First-principles data

| compound | symmetry | case | method | mean atomic volume [Å³/atom] |
|---|---|---|---|---|
| Zr<sub>27</sub>Ti<sub>9</sub>BN<sub>35</sub> | Cm | treated as non-magnetic | DFT (r2SCAN) | 11.5 |